Compound	Symmetry	System	Method	Work function [eV]
NdCoSb2	P4/nmm	(100) surface, 4.3 Å film	DFT (PBEsol)	4.1